Crystal & Space group & Theory & Result \\
\hline
BaTi3Bi4 & Fmmm & r2SCAN+rVV10 & unscreened Drude plasma energy 2.30 eV; smallest principal Drude plasma energy ħω_p 0.50 eV; energy of the lowest plasmon mode 13.05 eV; plasmonic figure of merit −ε′/ε″ at 633 nm 0.00; percentage of solar radiation absorbed by an opaque slab 48 %; daylight transmittance of a 10 nm film 29 % \\
SrCuAgSn2 & I-4m2 & r²SCAN & unscreened Drude plasma energy 5.54 eV; smallest principal Drude plasma energy ħω_p 5.02 eV; energy of the lowest plasmon mode 12.03 eV; percentage of solar radiation absorbed by an opaque slab 45 %; daylight transmittance of a 10 nm film 34 %; hyperbolic window width 0.00 eV \\
SrYRh4 & F-43m & r²SCAN & unscreened Drude plasma energy 4.48 eV; energy of the lowest plasmon mode 9.19 eV; plasmonic figure of merit −ε′/ε″ at 633 nm 0.90; percentage of solar radiation absorbed by an opaque slab 33 %; daylight transmittance of a 10 nm film 28 %; mean imaginary part of the interband dielectric function from 800 to 2500 nm 52 \\
klockmannite copper monoselenide & P63/mmc & r²SCAN & unscreened Drude plasma energy 3.27 eV; smallest principal Drude plasma energy ħω_p 1.43 eV; energy of the lowest plasmon mode 1.60 eV; extent of the optically clear region above the plasmon energy 0.00 eV; percentage of solar radiation absorbed by an opaque slab 60 %; daylight transmittance of a 10 nm film 45 % \\
V6SiC4 & Cmcm & r²SCAN & unscreened Drude plasma energy 2.86 eV; smallest principal Drude plasma energy ħω_p 2.19 eV; percentage of solar radiation absorbed by an opaque slab 42 %; daylight transmittance of a 10 nm film 25 %; mean imaginary part of the interband dielectric function from 800 to 2500 nm 51 \\
CaAg2Ge & Cmc21 & r²SCAN & unscreened Drude plasma energy 3.22 eV; smallest principal Drude plasma energy ħω_p 3.06 eV; energy of the lowest plasmon mode 11.80 eV; plasmonic figure of merit −ε′/ε″ at 633 nm 0.04; percentage of solar radiation absorbed by an opaque slab 46 %; daylight transmittance of a 10 nm film 22 % \\
Sr2MgPd3Al4 & P-4m2 & r²SCAN & unscreened Drude plasma energy 5.07 eV; smallest principal Drude plasma energy ħω_p 3.68 eV; energy of the lowest plasmon mode 12.63 eV; plasmonic figure of merit −ε′/ε″ at 633 nm 1.6; percentage of solar radiation absorbed by an opaque slab 26 %; daylight transmittance of a 10 nm film 45 % \\
Sc6RuRh5 & Cmmm & r²SCAN & unscreened Drude plasma energy 4.41 eV; smallest principal Drude plasma energy ħω_p 4.28 eV; energy of the lowest plasmon mode 10.77 eV; plasmonic figure of merit −ε′/ε″ at 633 nm 0.58; percentage of solar radiation absorbed by an opaque slab 40 %; daylight transmittance of a 10 nm film 43 % \\
KCu4As2 & R-3m & r²SCAN & unscreened Drude plasma energy 4.00 eV; smallest principal Drude plasma energy ħω_p 0.39 eV; energy of the lowest plasmon mode 1.48 eV; extent of the optically clear region above the plasmon energy 0.00 eV; percentage of solar radiation absorbed by an opaque slab 55 %; daylight transmittance of a 10 nm film 38 % \\
VW6Mo & P4/mmm & r²SCAN & unscreened Drude plasma energy 6.74 eV; smallest principal Drude plasma energy ħω_p 6.58 eV; energy of the lowest plasmon mode 15.84 eV; plasmonic figure of merit −ε′/ε″ at 633 nm 0.01; percentage of solar radiation absorbed by an opaque slab 38 %; daylight transmittance of a 10 nm film 19 % \\
CoRh3 & P63/mmc & r²SCAN & unscreened Drude plasma energy 5.64 eV; smallest principal Drude plasma energy ħω_p 5.29 eV; energy of the lowest plasmon mode 9.05 eV; plasmonic figure of merit −ε′/ε″ at 633 nm 0.64; percentage of solar radiation absorbed by an opaque slab 26 %; daylight transmittance of a 10 nm film 11 % \\
LaNiPtSn2 & P4/nmm & r²SCAN & unscreened Drude plasma energy 4.64 eV; smallest principal Drude plasma energy ħω_p 4.13 eV; energy of the lowest plasmon mode 13.11 eV; plasmonic figure of merit −ε′/ε″ at 633 nm 0.28; percentage of solar radiation absorbed by an opaque slab 44 %; daylight transmittance of a 10 nm film 37 % \\